Simulation summary

| crystal | case | theory | shortest bond from adsorbate O to surface Ir [Å] |
|---|---|---|---|
| EtCOOH adsorbed on bare Ir(111) | adsorbed as the whole molecule, 0.98 per square nanometre | rev-vdW-DF2 | 2.15 |